Simulation summary

Within HISS, N on O's site with added F near the interface of amorphous HfO2 on amorphous In2O3 (0.6 Å into the amorphous In2O3 from interface 1) (remark: one site in one model; a metastable level in HSE06; the glass itself may hold the carrier; the defect moves or rebonds away from this site; an unsure charge correction; its depth differs with its charge; the same calculation in HSE06 missed its lab check) is found to have a transition level above valence band of amorphous In2O3 (+4/+3) of 2.87 eV.